Computed values

- gaseous C2F, name: fluoroethynyl radical: ωB97X-D3(BJ) zero-point energy 0.200 eV
- Pb2ZrTiO6 (space group R3m), Ce on Pb's site, on the 3a site with 9 O neighbours at a mean 2.77 Å: DFT-r2SCAN unpaired electrons (charge +2) 0.0, unpaired electrons (charge +1) 1, local moment on the Ce atom (charge +1, in its PAW sphere) 0.96 μB
- Si (silicon), defect pair of substitutional Sb and substitutional S, charge 0, C3v symmetry, atom: the defect's S, with 3 Si as neighbours: PBEsol at r2SCAN's lattice single-atom (Einstein) wavenumber (stiffest axis, with all other atoms held, 64-site cell) 256 cm-1
- tetragonal (P42/nmc) Hf0.5Zr0.5O2:Mg with Mg at a cation-site fraction of 3.12% and compensating V_O at an O-site fraction of 1.56%, clamped to the polar phase's (111) plane at -1% biaxial strain, in its own lowest orientation, one quasi-random Zr16Hf15MgO63 cell: r2SCAN+rVV10 (remark: this method missed its lab check; the tetragonal cell is distorted, and is tetragonal only on average) mean static permittivity (at fixed strain) 35.5, static permittivity normal to the film (at fixed strain, with its fourfold axis at about 55° to the film's normal) 37.6, lowest principal static permittivity (at fixed strain) 20.2, middle principal static permittivity (at fixed strain) 40.3, highest principal static permittivity (at fixed strain) 45.9